Compound & System & Functional & Remark & Adsorption energy (negative if bound) [eV] \\
\hline
Cl$_2$/freestanding 1L-MoS$_2$ with V_S in the top S plane at a concentration of 1 per 16 sites of that plane & non-dissociative adsorption, θ = 0.72 nm⁻² & rev-vdW-DF2//r2SCAN+rVV10 & not checked against measurements; at best metastable, as a reacted form is lower in r2SCAN+rVV10 & -0.27 \\